First-principles data

According to r2SCAN on HSE06 geometries, the Mg(In)-Mg(In) complex in cubic In2O3 (charge -1, spin 1/2, on the In site with 6 O at a mean 2.18 Å and the In site with 6 O at a mean 2.19 Å, about C1 symmetry, nucleus: In with 6 O at 2.14 to 2.24 Å, 4.69 Å from the atom with the most spin) (remark: this charge is never the stable one; the isotropic part lacks core polarization) has an isotropic hyperfine coupling constant a_iso for ¹¹⁵In of -54.0 MHz and a ¹¹⁵In dipolar hyperfine coupling T (A∥ = A_iso + 2T) of 3.08 MHz.
At the DD-PBE0 on HSE06 geometries level, Na on In's site in zinc-blende InP in F-43m (charge -1, spin 1/2, about C3v symmetry, nucleus: In with 4 P at 2.55 to 2.56 Å, 4.52 Å from the atom with the most spin, mean of 3 alike) (remark: the isotropic part lacks core polarization) shows an isotropic hyperfine coupling constant a_iso for ¹¹⁵In of -16.1 MHz and a ¹¹⁵In dipolar hyperfine coupling T (A∥ = A_iso + 2T) of -0.41 MHz.
At the r2SCAN on HSE06 geometries level, the Li(Zn)-W(In) complex in ZnGaInO4 in P2/m (Ga and Zn ordered in rows, charge +1, spin 1/2, on the In site with 6 O at a mean 2.19 Å, about C1 symmetry, nucleus: In with 6 O at 2.14 to 2.26 Å, 3.34 Å from the atom with the most spin) (remark: sensitive to the k-mesh; the isotropic part lacks core polarization) shows an isotropic hyperfine coupling constant a_iso for ¹¹⁵In of 490 MHz and a ¹¹⁵In dipolar hyperfine coupling T (A∥ = A_iso + 2T) of 5.32 MHz.